Computed values

FeGa2S4 in I-42m
functional: HSE06
high-frequency dielectric constant: 5.52
refractive index: 2.35
double refraction: 0.025
sub-gap reflectivity R: 0.162
α$_e$: 21.1 Å³ per formula unit